When hexagonal LiBeBi (space group P63mc) is calculated with GGA-PBEsol, the volume per atom is 18.0 Å^3/atom.

When monoclinic CaClI (space group C2/m) (+1.5% strain applied along the [001] axis) is calculated with SevenNet-l3i5+D3(BJ) (machine-learned potential), the volume per atom is 34.0 Å^3/atom.